DFT results

According to LDA, InAlGa2O6 (Cm, #8) (remark: doubtful: it includes the strain energy of another functional's geometry) has an energy of mixing from InAl3O6 and InGa3O6 in the Cm structure of 15.29 meV/atom.